First-principles data

The band of the O-H stretch of weakly hydrogen-bonded OH bonded to Si (the lower in wavenumber of 2 such; 2 modes per cell) at the reacting site before the step O-H* + SiMe3(NC4H8) → O-SiMe2(NC4H8)* + CH4 on hydroxylated α-cristobalite SiO$_2$(101) (single silanols, 4.9 OH/nm²) (computational cell 1.6 nm² in area) was studied in DFT-PBEsol (remark: not checked against measurements), where its infrared intensity per cell for polarization perpendicular to the surface equals 28 km/mol.